Simulation summary

We ran HSE06 on the O–Hf complex (O_i–Hf_Si) in β-silicon nitride (charge -1, spin 1/2, about C1 symmetry, nucleus: Si with 4 N at 1.70 to 1.74 Å, 2.98 Å from the atom with the most spin) (remark: this charge is never the stable one; the isotropic part lacks core polarization) and found that its eigenvalue of A(²⁹Si) closest to zero is 14.6 MHz, its ²⁹Si A-tensor principal component of second-largest magnitude is 16.7 MHz and its ²⁹Si HF tensor principal value A_ii (largest in magnitude) is 17.9 MHz. We ran r2SCAN on HSE06 geometries on the Y–Al complex (Y_Ti–Al_Ti) in anatase titania (charge -1, spin 1/2, about Cs symmetry, nucleus: Y with 6 O at 2.12 to 2.34 Å, part of the defect, 2.34 Å from the atom with the most spin) (remark: this charge is never the stable one) and found that its net spin within the atom's Voronoi cell is -0.002 electrons. When the reaction O-GeH3* + O3 → O-GeH2(OOOH)* (oxidant's insertion; following O-H* + Ge2H6 → O-GeH3* + GeH4; the grafted Ge is bonded to one O of the surface; GeH3 = germyl) on α-cristobalite SiO2(101) with 4.9 single silanols per nm² (1.63 nm² cell) is calculated with transition-state theory on HSE06-D3(BJ)//r2SCAN+rVV10 (remark: not checked against measurements; one determinant describes ozone poorly), the log10 of the rate constant in s⁻¹ from the adsorbed state at 300 °C is 8.8 and the log10 of the rate constant in s⁻¹ from the adsorbed state at 400 °C is 9.2. We ran rev-vdW-DF2 on the band of the scissor of CH2 bonded to C and Ru (one mode per cell) at the reacting site after the step Pt(MeCp)Me3 → C9H15Pt* + H* (Pt(MeCp)Me3 dissociates at a C-H bond of the ring's methyl) on Ru(0001) with 0.25 ML of O in hcp hollows, (2×2) (1.0 nm² cell) (remark: such values missed their lab check in r2SCAN+rVV10; the product may have lower forms) and found that its wave number (harmonic) is 1351 cm^-1. When zinc(II) oxide (ZnO) (No. 186) (wurtzite structure, under a constant hydrostatic pressure of 8 GPa, in tension along [0001], other stresses relaxed, stress and strain counted from the hydrostatic state) is calculated with r²SCAN, the tensile Cauchy stress σ at a strain of 1% is 1.42 GPa, the tensile Cauchy stress σ at a strain of 2.5% is 3.56 GPa, the tensile Cauchy stress σ at a strain of 5% is 7.79 GPa, the tensile Cauchy stress σ at a strain of 7.5% is 12.8 GPa, the tensile Cauchy stress σ at a strain of 10% is 18.3 GPa and the tensile Cauchy stress σ at a strain of 12.5% is 24.1 GPa. When the vacancy–Nb complex (V_O–Nb_Hf) in monoclinic hafnia (No. 14) (charge 0, spin 1/2, on the O site with 4 Hf at a mean 2.20 Å, about C1 symmetry, nucleus: Hf with 7 O at 2.04 to 2.24 Å, 3.56 Å from the atom with the most spin) is calculated with DD-PBE0 on HSE06 geometries, the net spin within the atom's Voronoi cell is 0.002 electrons. When SiH2(NEt2)2 adsorbed on bare rutile SnO2(110) (coverage 0.58 per nm², intact) is calculated with rev-vdW-DF2//r2SCAN+rVV10 (remark: not checked against measurements; depends on the slab's thickness; at best metastable, as a reacted form is lower in r2SCAN+rVV10), the adsorption energy E_ads (negative = exothermic) is -1.64 eV. When polar o-HfO2 with 6.25% of the cations replaced by Sr and 3.12% of the O sites left vacant as compensation ((001) film at 0% biaxial strain, one quasi-random Hf30Sr2O62 cell, uniform polarization reversal with the polar and spacer layers swapping roles) is calculated with r²SCAN (remark: the same calculation in r2SCAN+rVV10 missed its lab check; real films switch at far lower fields), the E_c,int from the path's maximum slope, forward direction is 9.0 MV/cm and the ideal coercive field from the steepest point of the switching energy profile, backward is 5.5 MV/cm. When a B atom (bonded to 4 H and B; one of 2 alike) of intact adsorbed B2H6 on bare cubic TaN(100), distorted (coverage 0.65 per nm²) is calculated with r2SCAN ΔSCF on r2SCAN+rVV10 geometries (remark: not checked against measurements; the thin slab distorts; the surface is metastable, as it has a lower form; the slab is probably too thin, so it may be 0.4 eV off; at best metastable, as a reacted form is lower), the B 1s CLS (reference: B bonded to 4 H and B in B2H6 gas, adsorbate-free surface WF added) is -3.74 eV, the initial-state term of ΔE_B(B 1s) relative to B bonded to 4 H and B in gaseous B2H6 (adsorbate-free work function φ added to the surface E_B) is 0.66 eV and the core-hole relaxation part of the work-function-corrected ΔE_B(B 1s) w.r.t. B attached to 4 H and B in gas-phase B2H6 (adsorbate-free surface's φ added) is -4.40 eV. When MgZnO2:In (Pmc2₁, No. 26) with In substituting for 3.12% of the Mg (6.6×10²⁰ cm⁻³) (ordered alloy, periodic array of neutral dopants, at the undoped r2SCAN lattice, no spin-orbit coupling) is calculated with r²SCAN (remark: the same calculation in HSE06 missed its lab check), the optical bandgap increase with E_F raised rigidly in the undoped host bands to give the same electron count is 0.760 eV, the m*_opt (undoped host, rigid bands, same electron concentration) is 0.439 mₑ and the ħω_p (unscreened, undoped host in the RBA, equal electron density) is 1.44 eV. When the reaction AlH3(N(CH3)3)* → AlH2(N(CH3)3)* + H* on Al-terminated Al3Ti(110) precovered with 15.0 F per nm² (1.4 nm² cell) is calculated with harmonic transition-state theory on r2SCAN+rVV10//rev-vdW-DF2 (remark: the same calculation in rev-vdW-DF2 missed its lab check on clean surfaces' barriers; the surface itself rearranges; the layer rearranges into a lower form than its reference; an adsorbed state may be short-lived; it may split as it lands; the layer has a lower arrangement that the search missed; the barrier may be far too high, as the path may not begin at the reactant's lowest pose; counts from the reactant's rearranged layer; the top may be too high, as its layer is in a higher form than the reactant's; may include a further rebuilding of the surface; may be too fast, as any rise to the separated fragments isn't counted), the log₁₀ of the forward rate constant k_f (s⁻¹) at 200 °C is 1.4, the log₁₀ of the forward rate constant k_f (s⁻¹) at 300 °C is 3.1 and the log₁₀ of the forward rate constant k_f (s⁻¹) at 400 °C is 4.4. We ran r²SCAN on an O atom (bonded to 1 In, 2 Ga and 1 Zn; to 1 In, 1 Ga and 1 Zn without the defect; 2.67 Å from the defect) at an O vacancy with one H 4.0 Å away (charge +1; as H on metal; the missing O was bonded to 1 In and 2 Zn; the metals nearest to the vacant site are Zn at 1.8 Å, In at 2.2 Å, Zn at 2.3 Å, In at 2.8 Å and Ga at 3.1 Å) in amorphous phase of InGaZnO4 (270 K/ps quench) (remark: not checked against measurements; a learned potential made the glass; includes a lasting rearrangement of the glass; without the cell's charged background, about 0.2 eV higher per unit of positive charge; with the core hole its sign may differ) and found that its O 1s binding energy shift without final-state effects, relative to the O average in the defect-free film is 0.18 eV and its initial-state O 1s core-level shift (CLS) from the same atom's binding energy in the pristine structure is -0.04 eV. We ran HSE06 on r2SCAN geometries on an O atom (bonded to 2 Ga and 1 Zn at 1.80 to 1.97 Å) in amorphous Ga-Zn oxide (Ga:Zn = 2:1) (defect-free, quenched sample 4) (remark: such values missed their lab check; a learned potential made the glass) and found that its ¹⁷O quadrupolar coupling constant C_Q is 5.40 MHz. When the vacancy–F complex (V_La–F_O) in rhombohedral perovskite LAO (in its lowest form at each charge) is calculated with HSE06 (remark: rough, as the host's stress is far from linear; not checked against measurements), the relaxation volume in charge state -2 with the Fermi level at the valence band maximum is -0.4 Å³, the relaxation volume in charge state -2 with the Fermi level at the conduction band minimum is 2.5 Å³, the slope of defect formation energy vs. (001) biaxial tensile strain, charge state -2, Fermi level at VBM is 87 meV/%, the strain derivative of the defect formation energy for uniaxial stress along [100] (tensile strain positive), charge state -2, E_F at the VBM, minimum over defect orientations is -47 meV/% and the strain coefficient of the formation energy (tension positive) for uniaxial loading along [100] with free lateral relaxation, most positive over orientations, charge -2, Fermi level at E_V is 52 meV/%. We ran r2SCAN+rVV10 on r2SCAN geometries on an extra Co atom in amorphous Ga2O3 (Fermi level at mid-gap) (remark: not checked against measurements; a learned potential made the glass) and found that its q of the most stable charge state is 2 e. We ran r2SCAN ΔSCF on the Y–Mg complex (Y_Zr–Mg_Hf) in HZO (HfZrO4) (No. 7) (polar orthorhombic phase, Hf and Zr in alternate (001) planes, charge -1, atom: Mg with 6 O at 1.99 to 2.22 Å, part of the defect) (remark: such values missed their lab check, which had only other elements; the frozen core may make Mg's shifts 10 to 20% too large) and found that its Mg 2p core-level binding energy shift relative to substitutional Mg on the Hf site in charge state -2 is 0.16 eV, its initial-state Mg 2p binding-energy shift with respect to the Mg_Hf defect with charge -2 is 0.18 eV and its final-state component of the Mg 2p CLS (vs. Mg_Hf with q = -2) is -0.02 eV.